Computed values

Rh(111)/Pca2_1-Hf0.5Zr0.5O2(111)/Rh(111) junction in short circuit, 6 cation planes thick, ordered alloy, fcc Rh strained to fit the film, abrupt single-domain model, polarization counted from cubic fluorite, polarized from bottom to top, with one O vacancy just above cation plane 4 from the bottom (by its place in the cubic fluorite), on a site that is fourfold in the bulk, one per 45 Å², neutral cell by RPBE on r2SCAN+rVV10 geometries (remark: not checked against measurements) => uncorrected E_form per vacancy with μ set by O2 at 0 K 5.44 eV
Ge-Ge bond cleavage in Ge(GeH3)(OH)2-GeH3 (a cluster model of germanium) by HF2⁻ in aqueous solution, 1 explicit waters beyond the reactants, c(etchant) = 1 mol/L, associative by B3LYP-D4/C-PCM (remark: this method missed its lab check; with so few waters the barrier may be far off; ωB97M-V's barriers for Ge and SiGe are far above those from measured etch rates) => ΔG(lower → upper point) at T = 25 °C using the barrier-determining pair from ωB97M-V 122.5 kJ mol⁻¹
C in Fd-3m, Be on C's site next to interstitial H, net spin 1 μB at charge 0 and 0 μB at charge -1 by HISS (remark: such values missed their lab check) => energy released on relaxing charge state 0 from the equilibrium geometry of charge state -1 to its own 0.36 eV, HR factor, q = 0, starting at the q = -1 geometry 3.6, effective mode energy in charge state 0, one-dimensional 0/-1 configuration coordinate 100 meV, energy released on relaxing charge state -1 from the equilibrium geometry of charge state 0 to its own 0.46 eV, HR factor, q = -1, starting at the q = 0 geometry 3.5, effective mode energy in charge state -1, one-dimensional 0/-1 configuration coordinate 131 meV
the aqueous cleavage of the Si-Si bond of Si(OH)3-SiH2F (a cluster model of silicon) by HF2⁻, 3 further explicit waters, etchant at 1 mol/L, associative path by DLPNO-CCSD(T)/CBS//B3LYP-D4 plus ωB97M-V/SMD solvation (remark: this method missed its lab check) => Gibbs free energy of activation ΔG‡ at 25 °C for the greatest climb from the reactants or any previously reached minimum 66.2 kJ mol⁻¹, common logarithm of the transition-state theory (TST) rate per bond per second in 1 molar etchant at 25 °C 1.2
wurtzite ZnO with 8.33% Cd on the cation sublattice, (0001) film, +2% epitaxial strain, one Zn44Cd4O48 SQS supercell by r2SCAN+rVV10 (remark: not checked against measurements) => basal-plane static dielectric constant at fixed strain 9.40, static relative permittivity εr along c at constant strain 10.44
α-Al2O3 (0001) (hydroxylated, bridging OH: 15.3 nm⁻²), surface O atom (bonded to 2 Al, and to Al of the adsorbate; level with the adsorbate-free surface's top heavy atom) beside the adsorbed product of the step O-AlMeCl* + O3 → O-AlCl(OOOMe)* (earlier: AlMe2Cl monomer binds at O-H and loses Me as CH4), surface coverage 0.73 nm⁻² by r2SCAN+rVV10 (remark: the product may have lower forms) => shortest O–Al bond 1.79 Å, maximum bond distance r_max(O–Al) 1.88 Å, oxygen–aluminum bond distance to the adsorbate 1.73 Å
oxygen interstitial near the interface between monoclinic HfO2(001) and amorphous SiO2, 5.1 Å into the monoclinic HfO2 from interface 2, bonded to 3 Hf + 1 O at charge +2, bonded to 3 Hf at charge -2 by HSE (remark: one site in one model; a metastable level; the defect moves or rebonds away from this site; this method missed its lab check; includes rebonding) => VBM-referenced vertical level of monoclinic HfO2, charge +1 to 0 2.64 eV, E_rel (q: +1 → 0, after the vertical transition) 1.83 eV, mass-weighted distortion ΔQ (+1/0) 17.9 amu^½ Å
a-InZnO (In:Zn = 1:3), O atom (bonded to 2 In and 2 Zn; 2.92 Å from the defect) at an O vacancy with one H 3.2 Å away (charge -1; as H on metal; the missing O was bonded to 4 Zn; the metals nearest to the vacant site are Zn at 1.5 Å, Zn at 1.6 Å, Zn at 2.0 Å, Zn at 2.7 Å and Zn at 3.2 Å) by r²SCAN (remark: such values missed their lab check; a learned potential made the glass; it may ionize in a larger cell; metals trap two of the electrons, and in HSE06 such forms are almost never as stable as charge +1) => electric quadrupole coupling constant C_Q of the O-17 nucleus 2.98 MHz, electric field gradient asymmetry parameter 0.14
cubic GaAs, W_{Ga}, charge 0, spin 1/2, about D2d symmetry, nucleus: Ga with 4 As at 2.45 to 2.47 Å, 4.02 Å from the atom with the most spin, mean of 4 alike by PBEsol on HSE06 geometries (remark: the ground state is unsure) => Voronoi atomic spin population ρ 0.025 electrons
sp²-bonded a-BN, reaction B-N + HCl → B-Cl + H-N of one molecule with one B-N bond, one typical bond, r = 1.44 Å, θ(B–N–B) = 110°/119° to it, nearest neighbors of attacked B: 3 N, of leaving N: 3 B by rev-vdW-DF2 on r2SCAN+rVV10 geometries (remark: the same calculation in r2SCAN+rVV10 missed its lab check on reaction energies; the glass is a bond-switching model) => net reaction energy E_rxn (reference: molecule in vacuum and empty glass matrix, negative values favorable) 1.17 eV
a-InGaO (In:Ga = 1:2), Ga atom (neighbours O at 1.87, 1.88, 1.91 and 1.98 Å; H at 1.80 Å; nearest metal In at 3.05 Å; 1.8 Å from the defect) at interstitial H (charge -1; as H on metal; nearest metals Ga at 1.8 Å, In at 2.1 Å, In at 2.4 Å, In at 3.3 Å and Ga at 3.5 Å) by r²SCAN (remark: such values missed their lab check; a learned potential made the glass; usually not the lowest form at this charge; includes a lasting rearrangement of the glass) => ⁷¹Ga C_Q -15.5 MHz, electric field gradient asymmetry parameter 0.71
a-InGaO (In:Ga = 2:1), Ga atom (bonded to 5 O; 3.96 Å from the defect) at an O vacancy holding two H (charge 0; as two H on metals; the missing O was bonded to 2 In and 2 Ga; nearest metals In at 1.9 Å, Ga at 2.1 Å, In at 2.1 Å, Ga at 2.9 Å and Ga at 3.4 Å) by LAK on r2SCAN geometries (remark: such values missed their lab check; a learned potential made the glass; includes a lasting rearrangement of the glass) => ⁷¹Ga C_Q -12.5 MHz
MoN in #62, Fe_{Mo} by r²SCAN (remark: not checked against measurements; the perfect host can distort, which makes this less sure) => Fe impurity formation energy, referenced to bulk Fe and bulk Mo 1.02 eV
amorphous In2O3, O atom (bonded to 3 In; 2.88 Å from the defect) at an O vacancy (charge +2; the missing O was bonded to 4 In; nearest metals In at 2.2 Å, In at 2.6 Å, In at 2.7 Å, In at 2.8 Å and In at 3.6 Å) by r²SCAN (remark: not checked against measurements; a learned potential made the glass; includes a lasting rearrangement of the glass; without the cell's charged background, about 0.2 eV higher per unit of positive charge; with the core hole its sign may differ) => O 1s binding energy shift in the initial-state approximation, relative to the O mean in the pristine film 0.15 eV, initial-state O 1s core-level binding energy shift relative to the same atom in the defect-free structure -0.07 eV
HfN in #225, Pd diffusion by exchange with a vacancy, substitutional on the N site, paired with V_N by optB86b-vdW on r2SCAN geometries (remark: not checked against measurements; activation energies built on it missed their lab check) => 3D migration barrier 3.35 eV, highest saddle-point energy for solute jumps, relative to the most stable solute–vacancy pair 2.87 eV
gaseous Si(NMe2)(OMe)2, name: (dimethylamido)dimethoxosilicon by G0W0@ωB97X-D3(BJ)//ωB97X-D3(BJ) (remark: not checked against measurements) => binding energy of occupied level 7, counted from the highest, with levels of like energy grouped 12.0 eV, binding energy of occupied level 8, counted from the highest, with levels of like energy grouped 12.2 eV, binding energy of occupied level 9, counted from the highest, with levels of like energy grouped 13.1 eV, binding energy of occupied level 10, counted from the highest, with levels of like energy grouped 13.2 eV, binding energy of occupied level 11, counted from the highest, with levels of like energy grouped 13.9 eV, binding energy of occupied level 12, counted from the highest, with levels of like energy grouped 14.9 eV